- cubic strontium aluminum niobate (Sr2AlNbO6) (space group #225), under uniaxial strain of +1.6% in the [110] direction, other dimensions fixed: DD-PBE0 calculated VBM–CBM gap 5.07 eV
- cubic digold sulfide (Au2S) (space group #224), under uniaxial strain of +0.8% in the [111] direction: GLLB-SC calculated VBM–CBM gap 3.36 eV
- rhombohedral ordered Sn0.5Ge0.5 (space group #166), under 1 GPa: HSE06 calculated VBM–CBM gap 0.00 eV
- orthorhombic iodine(III) fluoride (IF3) (space group #36): r2SCAN+D3(BJ) (remark: doubtful) calculated VBM–CBM gap 2.00 eV